rev-vdW-DF2 predicts that a neutral W-site vacancy (site 3 of 3) in MoS₂Te₆W₃ (Pmm2, orthorhombic) (24-site supercell, all Δμ = 0 relative to the elemental phases) (remark: doubtful: it includes the strain energy of another functional's geometry) has an E_f of 1.69 eV.
rev-vdW-DF2 predicts that a W-for-Ti substitution in Hf₂InNTi (P4/mmm, tetragonal) (sublattice concentration 1/6) has a computed energy gap between occupied and unoccupied states of 0.000 eV.
PET-OMat-S (machine-learned potential) gives Cd4MgZn3S2Te6 (Cm) a transverse wave speed c_T in a polycrystalline solid of 1.751 km s⁻¹ and a Debye temperature from elastic wave velocities of 186.3 K.
r²SCAN+rVV10 predicts that Re substituting for Cu in stannite Cu2HgGeS4 (I-42m) (1 in 8) (remark: doubtful: the moment doesn't fit the electron count, so bands are partly filled on this k-mesh) has a net spin magnetic moment per cell of 1.186 μB and a maximum local spin moment of 0.476 μB.
DFT-r2SCAN gives Ga₂GeRh₂(101̄0) surface (P3̄m1, trigonal) (t_film = 3.6 Å) an average distance from each atom to its closest neighbor of 2.457 Å, a slab thickness between the outermost nuclei of 2.465 Å and a minimum interatomic distance of 2.456 Å.
DFT-r2SCAN predicts that H₄PdRb₂(100) surface (I4/mmm, tetragonal) (t_film = 9.0 Å) has a computed lowest direct band-gap energy E_dir of 3.065 eV.
DFT-HSE06 gives a neutral Sb-site vacancy in SbSc₂Te (R3̄m, rhombohedral) (28-atom supercell) a DOS within ~0.4 eV of E_F of 0.468 states/eV per atom.
MACE-MPA-0 (machine-learned potential) gives AgAuNa₂Te₂ (P6̄m2, hexagonal) an isotropic shear modulus μ (Hill approximation) of 9.12 GPa, an E_Hill of 24.82 GPa, an elastic modulus C11 of 80.80 GPa, an elastic modulus C12 of 54.86 GPa, an elastic modulus C13 of 13.07 GPa and an elastic modulus C33 of 22.44 GPa.
SevenNet-0 (machine-learned potential) gives Al₄CoCu₂ (R3̄m, rhombohedral) a minimum optical phonon frequency ω_min at the Γ point (imaginary modes negative) of 63.82 cm-1.
DFT (LDA) predicts that a 2D sheet of Mo₂O₈W (P3̄m1, trigonal) (N = 2 layers) has a work function Φ of 6.10 eV.
DFT-HSE06 gives the (11-20) surface of Hf2ZrN2 (R3m) (9.6 Å film) (remark: doubtful: it includes the strain energy of another functional's geometry) a surface energy per unit area of 2.35 J m⁻².
DFT-HSE06 gives CaSe2O5 (C2/c) an electron band mass of 2.58 mₑ.
DFT-HSE06 predicts that Ta substituting for Ti in TiMoSTe3 (P3m1) (1 in 4) has a computed energy gap between occupied and unoccupied states of 0.000 eV.
DFT-HSE06 predicts that Al₄Ir₅Zn(110) surface (P4/mmm, tetragonal) (t_film = 8.4 Å) has a work function Φ of 5.08 eV.
DFT-HSE06 predicts that a Ru-for-Al substitution in Al₂C₃Ti₅ (R3̄m, rhombohedral) (sublattice concentration 1/8) has a DOS within ~0.4 eV of E_F of 0.344 states/eV per atom.
DFT-PBEsol predicts that neutral interstitial Pd in In₂Pd (I4/mcm, tetragonal) (24-atom supercell) has a DOS within ~0.4 eV of E_F of 0.408 states/eV per atom.
DFT-HSE06 gives a neutral Y-site vacancy in In₃Pt₂Y₂ (C2/m, monoclinic) (28-atom supercell) a DOS within ~0.4 eV of E_F of 0.471 states/eV per atom.
DFT-PBEsol gives Cu₂HfP₂ (P3̄m1, trigonal) a DOS within ~0.4 eV of E_F of 0.159 states/eV per atom.
DFT-PBEsol predicts that ordered Sn₀.₈Ge₀.₂Te(100) surface (I4, tetragonal) (t_film = 19.7 Å) has a surface energy per unit area of 0.33 J m⁻².
DFT-PBEsol gives a neutral La-site vacancy (site 2 of 2) in In₄La₃Mg₂ (C2/m, monoclinic) (36-atom supercell) a DOS within ~0.4 eV of E_F of 0.690 states/eV per atom.
vdW-DF3-opt1 predicts that a neutral Zr-site vacancy (site 2 of 3) in C₂Sn₂TiZr₃ (P3m1, trigonal) (32-site supercell, all Δμ = 0 relative to the elemental phases) (remark: doubtful: it includes the strain energy of another functional's geometry) has an E_f of 4.30 eV.
HSE12s+SOC gives hexagonal GePd₂ a DOS within ~0.4 eV of E_F of 0.182 states/eV per atom.
DFT-r2SCAN gives a Ti-for-Cu substitution in wurtzite-stannite copper zinc germanium sulfide (Pmn2₁, orthorhombic) (sublattice concentration 1/8) (remark: doubtful: the cells may differ in a second way, such as a distortion that only some of them made, so their differences needn't come from the stated change) a net spin magnetic moment per cell of 1 μB and a maximum local spin moment of 0.704 μB.
DFT-PBEsol gives ordered Zn₀.₅Hg₀.₅Se (Cm, monoclinic) a volume of 25.5 Å3/atom.